{"compound": "EuZn2As2", "space_group": "#164", "method": "r2SCAN+U", "valence energy difference E(3+) − E(2+) [eV per ion]": 1.50, "volume contraction on going from the divalent to the trivalent state [%]": 4.9}
{"compound": "Eu4IrPt3", "space_group": "#25", "method": "r2SCAN+U", "valence energy difference E(3+) − E(2+) [eV per ion]": 0.19, "volume contraction on going from the divalent to the trivalent state [%]": 12.1}
{"compound": "Eu2O2Br", "space_group": "P-3m1", "method": "r2SCAN+U", "valence energy difference E(3+) − E(2+) [eV per ion]": -0.16, "volume contraction on going from the divalent to the trivalent state [%]": 6.6}
{"compound": "Eu2PdTl", "space_group": "#123", "method": "r2SCAN+U", "valence energy difference E(3+) − E(2+) [eV per ion]": 0.85, "volume contraction on going from the divalent to the trivalent state [%]": 9.6}
{"compound": "SrEuNBr", "space_group": "#10", "method": "r2SCAN+U", "valence energy difference E(3+) − E(2+) [eV per ion]": 1.18, "volume contraction on going from the divalent to the trivalent state [%]": 6.2}